Simulation summary

1. (100)-oriented CrBO₄ surface (No. 82), 4.6 Å film: GGA-PBEsol ionization energy 6.50 eV
2. GaInSTe, neutral tellurium on the sulfur site in a sheet, 36-atom cell: HSE (remark: doubtful) ionization energy 6.41 eV